Simulation summary

At the DD-PBE0 on r2SCAN geometries level, an extra Mn atom in amorphous InGaZnO4 (mean over cells' lowest sites) (remark: not checked against measurements; a learned potential made the glass) shows a (+4/+3) transition level above the valence band of 1.02 eV.
At the DD-r2SCAN level, W on Ge's site in diamond-cubic Ge in Fd-3m (net spin 2 μB at charge 0 and 1 μB at charge -1) (remark: the spin is unsure) shows a (0/−1) acceptor level above the valence band of 0.69 eV and a (0/−1) acceptor level below the conduction band of 0.01 eV.
According to r2SCAN with HSE06 band edges, a Fe substitutional on Al in cubic InAl$_3$As$_4$ in P$\bar{4}$3m, #215 (ordered phase of the alloy) (remark: less sure for a partly filled d or f shell; this method missed its lab check) has a (0/−1) acceptor level above the valence band of 1.06 eV and a (0/−1) acceptor level below the conduction band of 1.09 eV.
According to r2SCAN+rVV10 with HSE06 band edges + a hydrogenic model with r2SCAN's band mass, Si at an interstitial site in paraguanajuatite (Bi$_2$Se$_3$) (remark: a lower state may be missing; spin-orbit coupling matters here, and is left out; this method missed its lab check) has a (+2/+1) double donor level above the valence band of 0.80 eV, a (+2/+1) double donor level below the conduction band of 0.00 eV, a (+1/0) donor level above the valence band of 0.81 eV and a (+1/0) donor level below the conduction band of 0.00 eV.
According to HISS, Ir on Zr's site in monoclinic ZrO2 in P21/c (net spin 2 μB at charge +1 and 1 μB at charge 0) (remark: the spin is unsure; this method missed its lab check) has a (+1/0) donor level above the valence band of 2.08 eV and a (+1/0) donor level below the conduction band of 4.06 eV.
According to DD-RSH-CAM, interstitial Cl in ZrSiO4 in I41/amd (remark: a lower state may be missing; this method missed its lab check) has a (0/−1) acceptor level above the valence band of 3.74 eV and a (0/−1) acceptor level below the conduction band of 4.25 eV.
At the DD-RSH-CAM level, a Ge substitutional on Al in cubic Al$_4$Sb$_3$As in P$\bar{4}$3m, #215 (ordered phase of the alloy) (remark: spin-orbit coupling matters here, and is left out; a lower state may be missing; a charge may not be stable; this method missed its lab check) shows a (+1/0) donor level above the valence band of 1.25 eV, a (+1/0) donor level below the conduction band of 0.22 eV, a (0/−1) acceptor level above the valence band of 1.46 eV and a (0/−1) acceptor level below the conduction band of 0.01 eV.
According to DD-r2SCAN, the Ca–vacancy complex (Ca$_{Ga}$–V$_{O}$) in beta-Ga$_2$O$_3$ in C2/m, #12 (global-minimum configuration found for each charge state) (remark: its two charges lie on unlike sites or axes; not checked against measurements) has a (+2/+1) double donor level above the valence band of 1.17 eV, a pressure coefficient of the energy separation from the VBM up to the (+2/+1) level of 23 meV/GPa and a d(E$_C$ − E$_T$)/dp, +2/+1 level of 22 meV/GPa.
At the DD-r2SCAN level, the S–C complex (S$_{C}$–C$_{i}$) in 4H-SiC (at the h site of C, total magnetic moment 0 μ_B for q = +2 and 1 μ_B for q = +1) (remark: it has rearranged away from the named sites; the pair isn't bound at some charges) shows a (+2/+1) double donor level above the valence band of 1.36 eV and a (+2/+1) double donor level below the conduction band of 2.14 eV.
According to r2SCAN with HSE06 band edges, a vanadium substitutional on Ta in ferroelectric LiTaO$_3$ in R3c, #161 (remark: less sure for a partly filled d or f shell; the host's gap is unsure; this method missed its lab check) has a (0/−1) acceptor level above the valence band of 3.32 eV, a (0/−1) acceptor level below the conduction band of 2.12 eV, a (−1/−2) double acceptor level above the valence band of 3.72 eV, a (−1/−2) double acceptor level below the conduction band of 1.72 eV, a (−2/−3) triple acceptor level above the valence band of 4.69 eV and a (−2/−3) triple acceptor level below the conduction band of 0.74 eV.
According to r²SCAN, the F–Ti complex (F$_{O}$–Ti$_{Hf}$) in m-HfO$_2$ (O site surrounded by 3 Hf atoms averaging 2.08 Å away, m$_{tot}$(q = 0) = 1 μB, m$_{tot}$(q = -1) = 2 μB) (remark: this method missed its lab check) has a (0/−1) acceptor level above the valence band of 4.11 eV and a (0/−1) acceptor level below the conduction band of 0.47 eV.
At the HSE level, a Pd substitutional on Zn in tetragonal MgZnSe$_2$ in P$\bar{4}$m2, #115 (ordered phase of the alloy) (remark: less sure for a partly filled d or f shell; a charge may not be stable; the host's gap may be too narrow) shows a (−1/−2) double acceptor level above the valence band of 2.90 eV and a (−1/−2) double acceptor level below the conduction band of 0.05 eV.
According to HSE, the Sr–W complex (Sr$_{Hf}$–W$_{Hf}$) in HfZrO$_4$ in Pc, #7 (chemically ordered alloy, most stable configuration at every charge state) (remark: its two charges lie on unlike sites or axes; not checked against measurements) has a (−1/−2) double acceptor level above the valence band of 3.93 eV, a pressure coefficient of the energy separation from the VBM up to the (-1/-2) level of 15 meV/GPa and a d(E$_C$ − E$_T$)/dp, -1/-2 level of -4 meV/GPa.
According to HSE, Ir on a lattice site in cubic diamond (C) (net spin moment: 0 μB for charge +1, 1 μB for charge 0) has a (+1/0) donor level above the valence band of 3.13 eV and a (+1/0) donor level below the conduction band of 2.17 eV.
At the G0W0 from r2SCAN + r2SCAN+rVV10 relaxation energies level, a Bi substitutional on Mo in 2H-MoSe$_2$ (remark: not converged with the cell's size; spin-orbit coupling matters here, and is left out; not checked against measurements) shows a (0/−1) acceptor level above the valence band of 0.47 eV.
According to G0W0 from r2SCAN + r2SCAN relaxation energies, As at an interstitial site in orthorhombic PbZrO$_3$ (remark: a lower state may be missing; an unsure finite-size correction; the host's gap is unsure; not converged with the cell's size; not checked against measurements) has a (+5/+3) transition level above the valence band of 1.66 eV.
At the HSE level, interstitial Cr in rhombohedral BaTiO3 in R3m (remark: a lower state may be missing; less sure for a partly filled d or f shell; a charge may not be stable; an unsure finite-size correction; the carriers may be the host's own; the host's gap is unsure; this method missed its lab check) shows a (+6/+5) transition level above the valence band of 0.18 eV.
According to r²SCAN, the Hf–Sc complex (Hf$_{Al}$–Sc$_{Al}$) in wurtzite AlN in P6$_3$mc, #186 (global-minimum configuration found for each charge state) (remark: its two charges lie on unlike sites or axes; not checked against measurements) has a (0/−1) acceptor level above the valence band of 4.56 eV, a pressure coefficient of the energy separation from the VBM up to the (0/-1) level of 3 meV/GPa and a d(E$_C$ − E$_T$)/dp, 0/-1 level of 40 meV/GPa.
According to HSE, a Pt substitutional on In in ZB InP (global-minimum configuration found for each charge state) (remark: the spin is unsure) has a (0/−1) acceptor level above the valence band of 0.85 eV, a pressure coefficient of the energy separation from the VBM up to the (0/-1) level of -5 meV/GPa and a d(E$_C$ − E$_T$)/dp, 0/-1 level of 94 meV/GPa.
According to HSE, the Ca–Si complex (Ca$_{Y}$–Si$_{Y}$) in cubic Y$_2$O$_3$ in Ia$\bar{3}$, #206 (global-minimum configuration found for each charge state) (remark: its two charges lie on unlike sites or axes; not checked against measurements) has a (+1/0) donor level above the valence band of 1.06 eV, a pressure coefficient of the energy separation from the VBM up to the (+1/0) level of -10 meV/GPa and a d(E$_C$ − E$_T$)/dp, +1/0 level of 39 meV/GPa.
At the DD-r2SCAN level, Au on Si's site next to Ga on Si's site in diamond cubic Si in Fd-3m (in its lowest form at each charge) (remark: the spin is unsure) shows a (+1/0) donor level above the valence band of 0.20 eV, a pressure coefficient of the energy separation from the VBM up to the (+1/0) level of 2 meV/GPa and a d(E$_C$ − E$_T$)/dp, +1/0 level of -19 meV/GPa.
At the PBEsol on r2SCAN geometries level, a-SiO$_2$ (1 OH : 6 Si) with a single Ge interstitial (lowest-energy site per supercell, averaged over supercells) (remark: not checked against measurements; the glass is a bond-switching model) shows a (+2/0) transition level above the valence band of 2.10 eV.
According to G0W0 from r2SCAN + r2SCAN relaxation energies, an Au substitutional on Ga in cubic Ga$_7$AlAs$_8$ in F$\bar{4}$3m, #216 (ordered compound, not a random alloy, Wyckoff site 4a, 4 × As at d$_{avg}$ = 2.46 Å) (remark: spin-orbit coupling matters here, and is left out; less sure for a partly filled d or f shell; not converged with the cell's size; not checked against measurements) has a (−1/−2) double acceptor level above the valence band of 0.99 eV.
According to HSE, interstitial Ni in galena (PbS) in Fm-3m (remark: a lower state may be missing; spin-orbit coupling matters here, and is left out; less sure for a partly filled d or f shell; a charge may not be stable; this method missed its lab check) has a (+2/+1) double donor level above the valence band of 0.05 eV and a (+2/+1) double donor level below the conduction band of 0.76 eV.